Calculated properties

Compound & Symmetry & System & experiment & Method & Electron affinity [eV] \\
\hline
alpha-GeTe(11-20) slab & R3m & 6.3 Å thick film & GeTe (R3m): electron affinity 4.2 eV (2e+20 carriers per cm³, from Al-Al2O3-GeTe junction, tunnelling) & LAK & 4.20 \\